First-principles data

Crystal	Symmetry	System	Theory	Remark	Result
ZnInGaO4	R3m	Cr_i	DD-RSH-CAM	the guest may have taken a host atom's site; this charge state isn't settled	nearest-neighbour Cr–O distance, charge state +6 1.60 Å; nearest-neighbour Cr–O distance, charge state +4 1.75 Å
beta-Ga2O3	C2/m	Cr_Ga, Wyckoff letter i, multiplicity 4, bonded to 6 O, mean bond length 2.00 Å	r²SCAN	-	nearest-neighbour Cr–O distance, charge state +2 1.80 Å; magnitude of the Cr displacement from its lattice site for defect charge +2 0.04 Å; nearest-neighbour Cr–O distance, charge state +1 1.85 Å; magnitude of the Cr displacement from its lattice site for defect charge +1 0.03 Å; nearest-neighbour Cr–O distance, charge state 0 1.96 Å; magnitude of the Cr displacement from its lattice site for defect charge 0 0.05 Å